DFT results

| crystal | space group | experiment | method | result |
|---|---|---|---|---|
| InSe | P4₁2₁2, #92 | InSe (rhombohedral, R3m): smallest direct gap 1.35 eV | DD-RSH-CAM | calculated smallest direct gap 2.514 eV; median energy of the optical transitions 4.700 eV |
| NiO₂ | P6₃mc, #186 | - | LDA | calculated smallest direct gap 1.034 eV |